a vacuum-separated ZrO2 (111) slab containing 5 cation layers and constructed from the monoclinic structure (space group P21/c) (Cl substituted for O at 2 Cl per O, 1 O replaced per 49 Å² on each face) was studied in r²SCAN+rVV10 (remark: not checked against measurements), where its average Bader charge per cation in cation layer 1 from the higher-E_vac surface equals 2.62 e, its average Bader charge per cation in cation layer 2 from the higher-E_vac surface equals 2.67 e, its average Bader charge per cation in cation layer 3 from the higher-E_vac surface equals 2.67 e, its average Bader charge per cation in cation layer 4 from the higher-E_vac surface equals 2.67 e and its average Bader charge per cation in cation layer 5 from the higher-E_vac surface equals 2.63 e. Within r²SCAN+rVV10, a vacuum-separated HfO2 (-101) slab containing 8 cation layers and constructed from the monoclinic structure (space group P21/c) (with 1 NH in place of 1 O per face in a 35 Å² surface unit cell) (remark: not checked against measurements) is found to have an average net cation charge from Bader analysis in cation layer 1 from the surface, mean of both surfaces of 2.55 e, an average net cation charge from Bader analysis in cation layer 2 from the surface, mean of both surfaces of 2.65 e, an average net cation charge from Bader analysis in cation layer 3 from the surface, mean of both surfaces of 2.65 e and an average net cation charge from Bader analysis in cation layer 4 from the surface, mean of both surfaces of 2.65 e. Within r²SCAN+rVV10, a vacuum-separated Hf0.5Zr0.5O2 (100) slab containing 6 cation layers and constructed from the monoclinic structure (space group P21/c) (Hf/Zr in alternate layers, double-sided adsorption, 1 HF per side, cell area 27 Å²) (remark: not checked against measurements) is found to have an average net cation charge from Bader analysis in cation layer 1 from the surface, mean of both surfaces of 2.64 e, an average net cation charge from Bader analysis in cation layer 2 from the surface, mean of both surfaces of 2.66 e and an average net cation charge from Bader analysis in cation layer 3 from the surface, mean of both surfaces of 2.66 e.